Simulation summary

| formula | symmetry | case | theory | remark | result |
|---|---|---|---|---|---|
| AlGeH$_{3}$CO$_{3}$ | R$\bar{3}$ | - | r²SCAN+D4 | - | volume 11 Å³ per atom |
| CuCoO$_{2}$ delafossite | - | - | r²SCAN | - | energy of formation -1.1 eV per atom |
| Mg$_{4}$InGa$_{7}$Te$_{16}$ | P1 | - | r²SCAN | - | net moment 0.0 μB per atom |
| Rb$_{2}$Ba$_{5}$F$_{12}$ | R$\bar{3}$m | - | r²SCAN+rVV10 | - | net moment 0.0 μB per atom |
| Ca9Fe2N8 | C2/m | - | r²SCAN | - | largest atomic moment 1.60 μB; magnetisation 0.00 T; lead of parallel spins over the best other order -60 meV per magnetic atom |
| BaSrSb(1 1 0) | I4/mmm | - | r²SCAN+rVV10 | - | surface energy 0.5 J/m² |
| AgInHfS4 | P4122 | (110) surface, slab: large | the study of adsorption in HSE06+D4 (starting from r²SCAN+rVV10's structures) | - | adsorption energy of CO by HSE06+D4 -0.72 eV |
| Hf$_{3}$TaSi$_{4}$As$_{4}$ | P4mm | - | r²SCAN | - | net moment 0.0 μB per atom |
| BiGeSbO$_{6}$ | P$\bar{3}$1c | - | HSE06 | - | calculated band gap 3.8 eV |
| CaCeSc$_{4}$Nb$_{6}$O$_{24}$ | P$\bar{1}$ | - | r²SCAN | - | density 4.96 g/cm³; energy above competing phases 27 meV/atom; cohesive energy 6.89 eV/atom |
| Gd2AlO3N | I4mm | - | r²SCAN | - | energy of formation -3.1 eV per atom |
| Mg$_{5}$InAl$_{9}$Te$_{20}$(1 2 0) | I$\bar{4}$ | - | r²SCAN+rVV10 | - | surface energy 0.6 J/m² |
| LiCaAs | Pnma | (210) surface | r²SCAN+rVV10 | - | surface energy 0.9 J/m² |
| Cs2TeSe4 | C2 | - | r²SCAN+rVV10 | - | density 4.27 g/cm³; energy above competing phases 120 meV/atom; cohesive energy 2.78 eV/atom |
| KCuThS3 | Cmcm | elements: metals | r²SCAN | another defect is cheaper | energy of the cheapest swap of two unlike atoms 2.86 eV |
| orthorhombic Cu2GeSe3 | Imm2 | (100) surface | r²SCAN | - | ionization potential 5.1 eV |